Calculated properties

## Li2GaAlO4 (space group C2/m), (010) surface, 7.2 Å film
PBEsol+D3(BJ) results
remark: doubtful: it includes the strain energy of another functional's geometry
surface energy: 2.4 J/m²

## baddeleyite (zirconium dioxide), (010) facet, 5.2 Å film
rigid-ion Morse (force field) results
surface energy: 3.8 J/m²
observed: ZrO2 (monoclinic, P21/c): mean surface energy 3.4 J/m² (surface enthalpy, anhydrous surface, averaged over facets, calorimetry on nanoparticles)

## WRuO4 (space group P-421m), (100) surface, 7.1 Å film
PBEsol results
surface energy: 1.5 J/m²

## scheelite-type BaWO4 (space group I41/a), (001) surface, 9.7 Å film
PBE results
surface energy: 0.3 J/m²

## Hg2Th(11-20) (space group P63/mmc), 7.2 Å film
r2SCAN results
surface energy: 1.2 J/m²

## ordered Na0.5Li0.5S(010) (space group C2/m), 4.6 Å film
PET-OMat-S (machine-learned potential) results
surface energy: 0.3 J/m²

## tetragonal BaFe2As2 (space group I4/mmm), (100) surface, 7.8 Å film
PBEsol results
surface energy: 1.2 J/m²

## Zr4AlPb (space group P-6m2), (11-20) surface, 7.5 Å film
PBE results
remark: doubtful: it includes the strain energy of another functional's geometry
surface energy: 1.4 J/m²

## C49-titanium disilicide(100), 5.3 Å film
PET-OMAD-S (machine-learned potential) results
surface energy: 2.1 J/m²

## InSc2N3(110) (space group I4/mmm), 9.1 Å film
PBEsol results
surface energy: 1.1 J/m²

## CoNiSi2 (space group P21), (100) surface, 4.4 Å film
PBE results
remark: doubtful: it includes the strain energy of another functional's geometry
surface energy: 1.3 J/m²

## D022 Ni3V(100), 7.0 Å film
MEAM (force field) results
surface energy: 2.1 J/m²

## NbMo2 (space group Fmmm), (100) surface, 7.9 Å film
RPBE results
remark: doubtful: it includes the strain energy of another functional's geometry
surface energy: 3.0 J/m²

## bismuth antimonate(010) (space group Cmmm), 7.4 Å film
PBE+D4 results
remark: doubtful: it includes the strain energy of another functional's geometry
surface energy: 0.5 J/m²

## AlNiAg(110) (space group I4mm), 10.6 Å film
PBE results
surface energy: 1.2 J/m²

## ordered NaCl0.5Br0.5(10-10) (space group R-3m), 10.8 Å film
PET-OMAD-S (machine-learned potential) results
surface energy: 0.5 J/m²